Calculated properties

With PBEsol, we obtain for tetragonal As2KORbSc2 in I4mm an average volume per atom of 23.4 Å3/atom.
With PBEsol, we obtain for Sr5BiPO2 in Cm an electron effective mass of 0.18 m₀.
With LAK, we obtain for cubic Ag2HfO6S in Fm-3m (remark: doubtful) a hole eff. mass (directional harmonic avg.) of 3.223 m₀.
With r2SCAN, we obtain for orthorhombic CuSiV2 in Ama2 a heat of formation of -0.15 eV atom⁻¹.